DFT results

| crystal | symmetry | functional | magnetic moment per atom [Bohr magnetons per atom] |
|---|---|---|---|
| AgGeTe3 | R3m | r2SCAN+D4 | 0.0 |